DFT results

DFT (r2SCAN) gives CuVS3 [Pmn2_1] a volumetric mass density of 3.23 g/cm3, a signed distance to the hull of all other phases (positive above) of 121 meV/atom and a cohesive energy E_c of 4.17 eV/atom.
the study of a defect in HSE06 (with r2SCAN+rVV10's lattice and size correction) gives Sn on B's site in ScBS3 [R-3] an E_C − E_D for Sn (HSE06) of 0.79 eV, a HSE06 defect acceptor level above the VBM of 1.86 eV and a deepest defect energy level above the VBM or below the CBM, whichever is closer (DFT-HSE06) of 0.79 eV.